Computed values

compound; symmetry; theory; theoretical bandgap energy [eV]; experiment
CeLuNp₂O₆; R3, no. 146; r2SCAN meta-GGA; 0.85; -
CaI₂; Pnnm, no. 58; r2SCAN+rVV10; 3.87; CaI2 (P-3m1): band gap = 6.0 eV
NbNiGa; F4̄3m, no. 216; DFT (PBE); 0.14; -
elpasolite Rb₂NaYF₆; -; HSE06 hybrid DFT; 8.84; -
Zr₃NiSi₃; C2/m, no. 12; r2SCAN meta-GGA; 0.00; -
Cs₂ZnSiS₄; C2, no. 5; DD-r2SCANH with spin-orbit coupling; 5.84; -
AgAuS; P4₁22, no. 91; HSE06 hybrid DFT; 2.75; -
Tl₃HgCl₅; Fm3̄m, no. 225; HSE06 hybrid DFT; 3.64; -